Compound & System & Functional & Remark & Core-level C 1s binding-energy shift (relative to C bonded to 3 H and C in gaseous SiMe3(NEt2)) [eV] & Initial-state part of the C 1s shift (relative to C bonded to 3 H and C in gaseous SiMe3(NEt2)) [eV] & Final-state (screening) part of the C 1s shift (relative to C bonded to 3 H and C in gaseous SiMe3(NEt2)) [eV] \\
\hline
α-cristobalite SiO2(101) with 4.9 single silanols per nm² & C atom (in a molecule with no bond to the surface; bonded to 3 H and C; one of 2 alike) of intact adsorbed SiMe3(NEt2), coverage 0.61 per nm² & r2SCAN ΔSCF on r2SCAN+rVV10 geometries & not checked against measurements & 0.00 & 0.55 & -0.55 \\